First-principles data

Formula; Space group; Theory; Result
SrSc2Se4; Pnma; r2SCAN+rVV10; calculated least direct gap 1.29 eV
Y2Pd3PtIn2; P3m1; r2SCAN; states at the Fermi level 0.58 per eV per atom
Pb3(IO3)2Cl4; C2/c; r2SCAN; distance to the next valence band 0.00 eV
UCoGa; P-62m; r2SCAN; "colour CIELAB (L*) 80; colour CIELAB (a*) 1; colour CIELAB (b*) 2; colour CIELAB (C*) 2"
CuMgV2O7; P2/c; r2SCAN; "energy above hull 11 meV/atom; cohesive energy 5.49 eV/atom; density 3.69 g/cm³"
KTeO2Br; P21/m; r2SCAN; "electron density of states mass 5.7 m_e; effective density of conduction states at 300 K 3.5e+20 per cm³; distance to the next conduction band 0.59 eV; hole mass 2.2 m_e; hole density of states mass 5.3 m_e; effective density of valence states at 300 K 3.1e+20 per cm³"
K2LiLuSb2; Ibam; r2SCAN+rVV10; "nearest neighbours (Lu–Sb) 2.94 Å; nearest neighbours (Li–Sb) 2.98 Å; nearest neighbours (K–Sb) 3.56 Å"
Na2PbPuI8; P2/m; r2SCAN+U; formation energy -1.11 eV/atom
MgTaNi4; F-43m; r2SCAN; "electrons per atom (filled shells, Ta 5d) 4.2; band centre from the Fermi level (filled shells, Ta 5d) -3.03 eV; electrons per atom (filled shells, Ni 3d) 8.9; band centre from the Fermi level (filled shells, Ni 3d) -2.37 eV"
BaSrIn2; Fm-3m; r2SCAN; "reflectance (450 nm) 64 %; reflectance (550 nm) 63 %; reflectance (633 nm) 59 %; reflectance (650 nm) 58 %"
SrAgPuS3; Cmcm; r2SCAN; calculated band gap 0.56 eV
YRh4ZnAl2; P4/mmm; r2SCAN; states at the Fermi level 0.19 per eV per atom
Ba2Rh2Cu; Immm; r2SCAN; "interband ε2 (0.5 eV) 28; interband ε2 (0.75 eV) 23; interband ε2 (1 eV) 19; interband ε2 (1.25 eV) 23; interband ε2 (1.5 eV) 19; interband ε2 (2 eV) 17"
Sc3PtCu2; P-3m1; r2SCAN; "mean Bader charge (Sc) 1.57 e; mean Bader charge (Pt) -2.29 e; mean Bader charge (Cu) -1.21 e"
LaPtInGa2; P4/nmm; r2SCAN; states at the Fermi level per eV per atom of its element (Ga 4p) 0.28
Zr4FeCoP2; Pm; r2SCAN; "nearest neighbours (Co–P) 2.31 Å; nearest neighbours (Fe–P) 2.35 Å; nearest neighbours (Zr–Co) 2.64 Å; nearest neighbours (Zr–Fe) 2.67 Å"
Ca4PdN; C2/c; r2SCAN; resistivity times mean free path along worst axis 66.0 ×10⁻¹⁶ Ω m²
W2MoTe2S4; P-6m2; r2SCAN+rVV10; "electrons per atom (filled shells, Te 5p) 4.0; band centre from the valence band top (filled shells, Te 5p) -3.65 eV; electrons per atom (filled shells, S 3p) 4.3; band centre from the valence band top (filled shells, S 3p) -4.93 eV"
Sr3TcO6; P21/c; HSE06; calculated least direct gap 1.24 eV
NaAu3HfTe4; P-43m; HSE06; "calculated least direct gap 1.66 eV; calculated band gap with spin-orbit coupling 1.32 eV; calculated least direct gap with spin-orbit coupling 1.59 eV"
Ti2RuIn; P4/mmm; r2SCAN; "permittivity at 633 nm (ε1) 2.5; permittivity at 633 nm (ε2) 35"
Rb3La2InO6; C2/m; r2SCAN shifted to the HSE06 gap; "refractive index at 589 nm (perpendicular to the ab plane) 1.85; refractive index at 589 nm (along a) 1.94; refractive index at 589 nm (along b) 1.94"
NiRh3Se8; C2/m; r2SCAN+rVV10; "permittivity at 633 nm (ε1) 1.1; permittivity at 633 nm (ε2) 17"
Ti3MoPd2; Cmmm; r2SCAN; volume 15.5 Å³/atom